First-principles data

Crystal; Symmetry; Method; Bulk modulus B [GPa]
PbCdSeTe; P3m1; PET-OMat-S (machine-learned potential); 32